Relaxed structures from a DFT study of interstitial Ni at the In core of the 90° Shockley partial in InP (F-43m)

They can include metastable forms and reference structures, such as a clean host or a free molecule. Learned potentials proposed many of the starting structures, and made any amorphous part.

The defect in the dipole's cell (In288NiP288, charge +2), relaxed in r2SCAN:
577
Lattice="20.4103 -20.5032 0.021 22.9027 20.5032 -0.0398 0 0 16.707" pbc="T T T"
P 16.284 -14.094 0.013
P 11.418 -10.673 0.025
P 25.877 -10.648 0.005
In 13.843 -9.805 0.02
In 28.28 -9.815 0.016
P 28.307 -7.263 0.011
P 13.891 -7.228 0.021
In 16.331 -6.395 0.004
In 23.546 -6.395 -0.002
In 30.704 -6.421 0.024
In 8.973 -6.349 0.011
P 30.783 -3.858 0.008
P 37.696 -3.923 -0.003
P 16.462 -3.835 -0.001
In 18.914 -2.994 -0.004
P 36.881 2.936 -0.009
P 22.055 2.99 -0.011
P 14.915 3.112 -0.012
In 24.479 3.868 -0.015
P 17.415 6.425 0.004
P 24.595 6.423 -0.009
P 31.882 6.359 0.037
In 34.308 7.245 -0.007
In 12.668 7.273 -0.014
In 19.816 7.273 -0.007
In 27.019 7.27 -0.002
P 12.653 9.808 -0.006
P 19.834 9.824 0.002
P 27.059 9.833 -0.008
In 15.048 10.643 0.034
In 22.232 10.687 -0.011
In 29.48 10.691 0.006
P 22.181 13.245 -0.018
P 29.461 13.262 -0.017
In 17.396 14.034 -0.005
In 24.585 14.096 -0.025
In 19.643 17.497 -0.035
In 14.239 0.643 0.13
In 31.865 3.779 0.109
P 15.009 13.187 0.089
In 33.187 -3.081 0.287
Ni 11.745 1.215 0.833
P 33.934 -0.611 0.898
P 36.007 -0.625 1.739
P 12.725 -3.698 2.038
P 30.04 -0.492 2
P 7.09 -0.434 2.026
P 15.664 -0.404 2.002
P 22.952 -0.431 2.023
In 4.677 0.433 2.025
In 18.126 0.447 2.043
In 40.862 0.448 2.033
In 25.391 0.451 1.974
P 11.515 3.059 2.041
In 6.753 3.907 2.036
In 23.232 17.516 2.042
P 22.866 20.065 2.032
P 17.632 -17.508 2.086
In 20.038 -16.644 2.089
P 19.916 -14.091 2.092
P 27.088 -14.056 2.077
In 15.031 -13.274 2.102
In 22.318 -13.234 2.091
P 15.04 -10.693 2.106
P 22.286 -10.678 2.09
P 29.457 -10.694 2.096
In 31.857 -9.882 2.092
In 10.215 -9.773 2.116
In 17.465 -9.83 2.097
In 24.683 -9.812 2.092
P 17.52 -7.262 2.097
P 24.719 -7.258 2.087
P 31.845 -7.349 2.095
P 10.232 -7.18 2.102
In 19.947 -6.41 2.089
In 27.12 -6.415 2.089
In 12.665 -6.299 2.079
P 27.224 -3.857 2.074
P 5.218 -3.838 2.098
P 20.099 -3.85 2.085
In 36.516 -3.137 2.1
In 22.524 -2.971 2.071
In 29.621 -3.033 2.091
In 7.634 -2.948 2.105
In 15.24 -2.942 2.066
P 4.394 2.985 2.058
P 18.46 2.989 2.079
P 25.706 2.997 2.055
In 35.545 3.717 2.077
In 28.162 3.829 2.067
In 20.875 3.853 2.074
In 13.872 3.985 2.123
P 35.508 6.314 2.069
P 20.992 6.408 2.082
P 28.242 6.396 2.078
P 13.852 6.507 2.099
In 30.676 7.238 2.129
In 9.076 7.267 2.068
In 16.262 7.288 2.101
In 23.398 7.278 2.08
P 16.253 9.826 2.117
P 23.433 9.836 2.079
P 30.706 9.822 2.095
In 18.646 10.676 2.093
In 25.845 10.69 2.078
P 18.591 13.225 2.093
P 25.81 13.251 2.067
In 20.978 14.093 2.073
In 28.225 14.106 2.073
P 20.845 16.648 2.054
In 34.227 -6.529 2.223
P 33.032 2.885 2.247
P 34.166 -3.993 2.41
In 32.346 0.418 2.644
In 10.853 0.576 3.087
P 39.575 -0.434 4.05
In 28.822 0.433 4.034
In 37.091 0.429 3.988
In 8.239 0.594 4.046
P 3.574 -0.444 4.146
P 19.345 -0.431 4.111
P 26.433 -0.433 4.122
In 1.155 0.437 4.144
In 21.783 0.444 4.114
P 22.077 2.994 4.149
P 36.854 2.971 4.146
In 39.294 3.836 4.127
In 24.5 3.861 4.144
P 24.449 16.653 4.135
In 19.644 17.53 4.13
P 21.237 -17.517 4.175
In 23.628 -16.651 4.174
P 16.281 -14.108 4.182
P 23.51 -14.1 4.179
In 18.698 -13.245 4.179
In 25.897 -13.234 4.176
P 11.422 -10.685 4.195
P 18.678 -10.685 4.181
P 25.855 -10.687 4.178
In 28.253 -9.865 4.178
In 13.836 -9.781 4.184
In 21.09 -9.827 4.179
P 21.139 -7.268 4.176
P 28.25 -7.326 4.178
P 13.864 -7.192 4.184
In 30.661 -6.583 4.19
In 16.314 -6.376 4.177
In 23.543 -6.396 4.172
In 9.029 -6.268 4.193
P 30.639 -4.062 4.165
P 37.709 -3.896 4.201
P 16.435 -3.808 4.168
P 23.682 -3.84 4.163
P 9.063 -3.651 4.18
In 3.948 -2.992 4.174
In 18.903 -2.968 4.163
In 26.088 -2.979 4.158
In 14.789 0.428 4.208
P 14.934 2.999 4.202
P 29.353 2.95 4.179
P 7.887 3.115 4.154
In 10.291 3.903 4.177
In 17.329 3.855 4.188
P 10.283 6.444 4.16
P 17.418 6.408 4.187
P 24.612 6.423 4.159
P 31.878 6.35 4.241
In 34.31 7.229 4.163
In 12.659 7.324 4.179
In 19.817 7.265 4.174
In 27.033 7.28 4.163
P 19.835 9.818 4.177
P 27.079 9.85 4.163
P 12.641 9.853 4.179
In 15.056 10.631 4.213
In 22.231 10.686 4.169
In 29.501 10.723 4.176
P 22.182 13.243 4.161
P 29.508 13.307 4.159
In 17.399 14.053 4.187
In 24.584 14.097 4.153
In 11.637 -2.968 4.256
In 31.849 3.771 4.33
P 15.03 13.166 4.265
In 32.925 -3.117 4.488
P 12.458 -0.538 4.618
P 32.247 -0.629 5.124
P 30.167 -0.625 5.946
P 36.128 -0.497 6.133
In 40.829 0.436 6.139
P 20.099 -3.839 6.247
In 29.58 -3.119 6.237
In 7.642 -2.95 6.238
P 7.194 -0.405 6.16
P 22.912 -0.422 6.234
In 4.751 0.436 6.219
In 25.332 0.464 6.233
P 4.399 2.983 6.243
P 25.678 3.006 6.246
In 20.917 3.864 6.246
In 28.122 3.854 6.239
In 9.076 7.287 6.242
In 23.416 7.282 6.25
P 25.814 13.255 6.24
In 20.982 14.104 6.246
In 28.227 14.111 6.239
P 20.844 16.661 6.221
In 23.232 17.525 6.22
P 22.865 20.074 6.178
P 17.609 -17.516 6.258
In 20.025 -16.657 6.261
P 19.905 -14.1 6.27
P 27.091 -14.044 6.276
In 15.076 -13.232 6.271
In 22.309 -13.243 6.268
P 15.058 -10.666 6.265
P 22.278 -10.686 6.27
P 29.458 -10.675 6.269
In 31.857 -9.859 6.298
In 10.217 -9.789 6.284
In 17.48 -9.813 6.268
In 24.673 -9.819 6.263
P 24.706 -7.267 6.264
P 31.847 -7.323 6.302
P 10.234 -7.199 6.281
P 17.528 -7.249 6.259
In 12.685 -6.362 6.321
In 19.952 -6.399 6.26
In 27.107 -6.441 6.266
P 27.186 -3.888 6.259
P 5.223 -3.829 6.258
In 22.524 -2.965 6.251
In 36.511 -3.043 6.274
In 15.293 -2.932 6.296
P 15.915 -0.43 6.302
In 18.297 0.436 6.258
P 11.463 3.008 6.272
P 18.52 2.991 6.258
In 35.641 3.841 6.277
In 6.747 3.921 6.267
In 13.811 3.967 6.274
P 21.013 6.419 6.258
P 28.228 6.413 6.26
P 35.559 6.401 6.253
P 13.851 6.492 6.253
In 16.258 7.286 6.274
In 30.661 7.257 6.306
P 16.252 9.825 6.3
P 23.442 9.84 6.254
P 30.699 9.831 6.271
In 18.648 10.668 6.265
In 25.853 10.692 6.251
P 18.602 13.216 6.265
In 34.24 -6.518 6.368
P 12.78 -3.784 6.392
P 33.219 2.941 6.428
P 34.193 -3.976 6.484
In 33.845 0.466 6.816
In 12.101 0.581 6.892
In 29.112 0.439 8.188
In 37.369 0.406 8.166
In 14.578 0.617 8.228
P 21.231 -17.52 8.346
In 28.276 -9.804 8.349
P 23.688 -3.828 8.344
In 26.096 -2.954 8.341
P 3.615 -0.425 8.338
P 26.617 -0.424 8.254
P 39.76 -0.448 8.274
In 1.161 0.432 8.313
In 21.785 0.448 8.343
In 8.129 0.48 8.338
P 36.884 2.937 8.344
P 7.932 3.032 8.336
P 22.077 2.996 8.342
P 29.383 2.978 8.308
P 15.021 3.13 8.337
In 39.3 3.85 8.323
In 10.291 3.937 8.31
In 17.404 3.923 8.344
In 24.494 3.872 8.34
P 24.601 6.425 8.346
P 10.262 6.469 8.335
In 34.305 7.237 8.347
In 12.663 7.285 8.348
In 19.846 7.299 8.348
P 27.052 9.827 8.346
In 22.246 10.705 8.343
P 29.436 13.238 8.339
P 22.193 13.262 8.336
In 17.399 14.038 8.349
In 24.597 14.112 8.33
P 24.469 16.671 8.309
In 19.647 17.5 8.318
In 23.62 -16.651 8.351
P 16.285 -14.095 8.364
P 23.515 -14.094 8.353
In 18.703 -13.235 8.362
In 25.89 -13.186 8.35
P 11.418 -10.683 8.379
P 18.676 -10.673 8.362
P 25.874 -10.641 8.352
In 13.851 -9.84 8.371
In 21.09 -9.817 8.358
P 13.913 -7.274 8.371
P 21.135 -7.255 8.355
P 28.304 -7.254 8.355
In 8.946 -6.404 8.367
In 16.342 -6.406 8.363
In 23.545 -6.39 8.353
In 30.702 -6.416 8.377
P 30.781 -3.853 8.361
P 37.7 -3.92 8.351
P 8.848 -3.842 8.359
P 16.49 -3.847 8.362
In 3.975 -2.975 8.354
In 11.287 -3.022 8.389
In 18.938 -2.989 8.351
P 19.389 -0.457 8.359
P 31.88 6.354 8.391
P 17.451 6.461 8.357
In 27.021 7.266 8.352
P 12.653 9.817 8.352
P 19.849 9.847 8.356
In 15.05 10.648 8.39
In 29.471 10.673 8.361
P 15.011 13.192 8.443
P 10.473 -0.547 8.453
In 31.862 3.775 8.463
In 33.186 -3.079 8.64
P 33.934 -0.61 9.25
P 36.007 -0.624 10.09
P 15.713 -0.382 10.324
P 17.638 -17.507 10.439
In 20.046 -16.646 10.442
P 19.919 -14.092 10.446
P 27.078 -14.041 10.428
In 22.323 -13.236 10.444
P 22.288 -10.679 10.443
P 29.447 -10.651 10.438
In 31.858 -9.871 10.448
In 24.685 -9.811 10.446
P 24.719 -7.258 10.44
P 31.846 -7.34 10.448
In 12.678 -6.368 10.421
In 27.12 -6.415 10.44
P 27.223 -3.857 10.427
P 12.765 -3.788 10.371
In 22.524 -2.967 10.434
In 29.619 -3.032 10.446
In 15.26 -2.922 10.406
P 30.038 -0.492 10.357
P 22.937 -0.426 10.427
In 18.157 0.44 10.386
In 25.38 0.449 10.352
In 40.882 0.45 10.378
In 11.42 0.598 10.449
P 4.386 2.985 10.42
P 18.496 2.986 10.433
P 25.703 2.995 10.418
P 11.423 3.11 10.436
In 35.545 3.715 10.431
In 28.159 3.824 10.426
In 6.734 3.924 10.403
In 13.841 3.924 10.421
In 20.899 3.858 10.43
P 35.508 6.311 10.423
P 21.004 6.414 10.437
P 28.239 6.391 10.435
P 13.839 6.461 10.442
In 9.049 7.32 10.4
In 16.246 7.273 10.444
In 23.407 7.284 10.436
P 23.438 9.843 10.434
P 30.702 9.812 10.45
In 18.642 10.672 10.446
In 25.848 10.698 10.434
P 18.593 13.223 10.446
P 25.814 13.261 10.423
In 20.98 14.095 10.428
In 28.228 14.121 10.429
P 20.851 16.651 10.407
In 23.238 17.52 10.397
P 22.894 20.071 10.37
In 15.034 -13.283 10.458
P 15.045 -10.706 10.465
In 10.213 -9.789 10.472
In 17.466 -9.828 10.456
P 17.523 -7.258 10.464
P 10.228 -7.2 10.457
In 19.949 -6.404 10.451
P 5.225 -3.818 10.456
P 20.099 -3.842 10.454
In 36.518 -3.134 10.453
In 7.641 -2.918 10.468
P 7.201 -0.373 10.544
In 4.755 0.44 10.467
In 30.674 7.23 10.485
P 16.248 9.816 10.47
In 34.229 -6.525 10.577
P 33.031 2.884 10.601
P 34.168 -3.99 10.762
In 32.346 0.417 10.997
In 37.091 0.429 12.335
P 12.438 -0.545 12.407
P 39.575 -0.434 12.386
In 28.822 0.431 12.395
P 21.235 -17.516 12.533
In 23.628 -16.651 12.538
P 16.282 -14.108 12.54
P 23.511 -14.1 12.536
In 18.7 -13.246 12.532
In 25.898 -13.234 12.538
P 18.68 -10.685 12.538
P 25.855 -10.687 12.534
In 28.249 -9.857 12.536
In 13.841 -9.795 12.543
In 21.093 -9.829 12.533
P 21.142 -7.27 12.533
P 28.25 -7.319 12.532
P 13.872 -7.211 12.54
In 30.661 -6.58 12.544
In 16.31 -6.357 12.536
In 23.547 -6.4 12.529
In 9.023 -6.27 12.544
P 30.641 -4.06 12.518
P 16.419 -3.779 12.536
P 23.684 -3.844 12.522
P 9.046 -3.653 12.537
In 3.946 -2.987 12.535
In 11.611 -3 12.513
In 18.89 -2.96 12.526
In 26.09 -2.986 12.517
P 3.567 -0.441 12.531
P 19.24 -0.412 12.541
P 26.435 -0.439 12.488
In 1.152 0.438 12.503
In 21.71 0.441 12.508
In 14.781 0.457 12.528
P 29.352 2.949 12.537
P 14.938 3.007 12.514
P 22.065 2.986 12.517
P 36.855 2.971 12.499
P 7.878 3.122 12.499
In 39.295 3.836 12.48
In 17.335 3.861 12.517
In 24.491 3.855 12.506
In 10.231 4.036 12.518
P 17.412 6.41 12.533
P 24.607 6.418 12.518
P 10.251 6.55 12.495
In 34.31 7.226 12.519
In 12.66 7.322 12.517
In 19.812 7.265 12.523
In 27.029 7.277 12.518
P 19.832 9.817 12.53
P 27.076 9.847 12.517
P 12.647 9.852 12.528
In 22.229 10.685 12.523
In 29.498 10.72 12.528
P 22.181 13.242 12.516
P 29.504 13.305 12.511
In 17.401 14.053 12.54
In 24.583 14.097 12.51
P 24.448 16.653 12.491
In 19.644 17.53 12.482
P 11.422 -10.689 12.553
P 37.709 -3.896 12.554
In 8.385 0.608 12.633
P 31.878 6.348 12.597
In 15.058 10.632 12.565
P 15.032 13.167 12.618
In 31.848 3.769 12.686
In 32.927 -3.116 12.841
P 32.251 -0.629 13.477
In 10.862 0.595 14.011
P 30.173 -0.628 14.3
P 36.131 -0.497 14.484
In 40.805 0.435 14.484
P 11.407 3.061 14.535
P 22.829 20.066 14.515
P 17.603 -17.517 14.613
In 20.017 -16.655 14.615
P 19.905 -14.1 14.624
P 27.09 -14.054 14.638
In 15.076 -13.228 14.63
In 22.31 -13.243 14.623
P 15.056 -10.659 14.631
P 22.281 -10.687 14.624
P 29.453 -10.659 14.632
In 31.86 -9.863 14.648
In 10.215 -9.782 14.638
In 17.479 -9.808 14.621
In 24.677 -9.824 14.621
P 24.71 -7.273 14.62
P 10.231 -7.19 14.632
P 17.524 -7.243 14.613
In 19.951 -6.399 14.615
In 27.112 -6.448 14.627
In 12.676 -6.344 14.65
P 27.192 -3.895 14.616
P 5.219 -3.836 14.613
P 20.091 -3.84 14.605
In 29.584 -3.12 14.592
In 22.518 -2.971 14.607
In 36.511 -3.044 14.626
In 7.626 -2.922 14.606
P 7.112 -0.405 14.624
P 22.891 -0.427 14.595
In 4.7 0.436 14.635
In 25.317 0.461 14.589
P 4.396 2.987 14.61
P 18.47 2.975 14.611
P 25.673 3.002 14.605
In 20.883 3.847 14.604
In 35.642 3.842 14.63
In 6.755 3.904 14.618
In 13.782 3.919 14.576
In 28.118 3.853 14.596
P 20.993 6.405 14.611
P 28.226 6.413 14.614
P 35.56 6.402 14.609
P 13.832 6.455 14.593
In 9.064 7.307 14.613
In 16.237 7.266 14.622
In 23.401 7.271 14.604
P 23.435 9.831 14.608
P 30.699 9.834 14.623
In 18.639 10.657 14.619
In 25.847 10.685 14.605
P 18.595 13.205 14.619
P 25.812 13.247 14.595
In 20.975 14.095 14.6
In 28.226 14.107 14.595
P 20.835 16.653 14.575
In 23.223 17.519 14.574
P 31.848 -7.326 14.655
In 34.24 -6.518 14.721
P 12.751 -3.761 14.681
In 15.237 -2.916 14.652
In 18.066 0.437 14.667
In 30.659 7.259 14.66
P 16.243 9.808 14.652
P 34.193 -3.976 14.837
P 15.572 -0.362 14.789
P 33.221 2.941 14.782
In 33.848 0.466 15.169
P 10.897 -0.354 16.428
In 29.119 0.44 16.536
In 37.365 0.404 16.521
P 39.754 -0.451 16.629
P 26.627 -0.428 16.594
P 21.222 -17.515 16.702
In 23.614 -16.645 16.706
P 23.514 -14.09 16.711
In 18.701 -13.235 16.714
In 25.894 -13.193 16.709
P 18.676 -10.674 16.712
In 21.09 -9.82 16.71
P 21.137 -7.26 16.705
P 8.899 -3.772 16.705
P 23.692 -3.835 16.693
In 3.96 -2.993 16.704
In 26.099 -2.957 16.693
In 11.337 -2.895 16.679
P 3.492 -0.459 16.677
P 19.305 -0.452 16.693
In 1.078 0.433 16.662
In 8.334 0.442 16.698
In 21.727 0.444 16.68
P 7.941 2.992 16.687
P 29.387 2.979 16.66
In 10.283 3.913 16.653
In 17.337 3.879 16.69
In 39.295 3.851 16.677
P 10.272 6.45 16.684
P 24.454 16.653 16.662
